DFT results

[r²SCAN] low-density non-crystalline InGaZnO4 (mass density 5.24 g/cm³), Zn atom (bonded to 4 O; 2.44 Å from the defect) at interstitial H (charge -1; as H on metal; nearest metals Ga at 1.6 Å, Zn at 2.4 Å, Zn at 2.4 Å, Zn at 2.8 Å and In at 3.0 Å) (remark: such values missed their lab check; a learned potential made the glass; usually not the lowest form at this charge): quadrupole coupling C_Q of ⁶⁷Zn = -15.3 MHz, field-gradient asymmetry η = 0.35